- InAuAg3La in R3m, rhombohedral: hybrid DFT (HSE06) formation energy -0.39 eV per atom
- Al4CuPtRu2 in C222, orthorhombic: DFT (r2SCAN) resistivity at 300 K 35.6 μΩ cm
- Mo3TiC2P2 in P3m1, trigonal: HSE03+SOC calculated band gap 0.00 eV
- TaScO4 in C2/c, monoclinic: vdW-DF-cx calculated band gap 3.71 eV
- shirokshinite (Mg2NaKSi4O10F2), [100] axis strained uniaxially by -4.5%: DFT (r2SCAN) calculated band gap 6.13 eV
- TaNbSSe3 in P3m1: r2SCAN+D3(BJ) density 6.969 g/cm³, mean distance to the nearest neighbour 2.552 Å, lattice constant a 3.419 Å, lattice constant c 12.78 Å, mean distance from the Nb site to its 6 nearest neighbours 2.589 Å
- AlTa in P4/nmm, tetragonal, lattice parameters set to WAl values: HSE12s+SOC calculated band gap 0.00 eV [lab value: unstrained AlTa (phase not stated): band gap = 0 eV (metallic, no gap)]
- InGaBAlP4 in Pm, monoclinic, [001] axis strained uniaxially by -3.6%: DFT (PBEsol) lowest optical phonon at the zone centre (negative if imaginary) 58.36 cm⁻¹
- LuAl in Pm-3m, -0.8% uniaxial strain along [001]: SevenNet-l3i5 (machine-learned potential) volume 21.8 Å³ per atom
- In3CuPd4 in P4/mmm, tetragonal, lattice parameters set to Pd4CuAl3 values: DFT (r2SCAN) density of states within about 0.2 eV of the Fermi level 0.288 states/eV per atom
- CdSc2SiN4 in I-42m, at 10 GPa: DFT (r2SCAN) (remark: without LO-TO splitting) highest zone-center phonon frequency 838 cm⁻¹
- MgSc2Ga in Fm-3m: MS-PBEl volume 20.6 Å³ per atom
- CuAg3Zn4 in P4/mmm: hybrid DFT (HSE06) (remark: doubtful: it includes the strain energy of another functional's geometry) formation energy -0.07 eV per atom
- CaBa in Cmmm, orthorhombic: DFT (r2SCAN) lowest optical phonon at the zone centre (negative if imaginary) 59.86 cm⁻¹, electron-phonon coupling constant λ 0.416, electrons' mean free path at 300 K 6.610 nm
- GaY2Al3N6 in P-6m2, hexagonal: DSH calculated band gap 2.34 eV
- AuMg2N in R-3m, rhombohedral: PET-OMat-S (machine-learned potential) lowest optical phonon at the zone centre (negative if imaginary) 67.22 cm⁻¹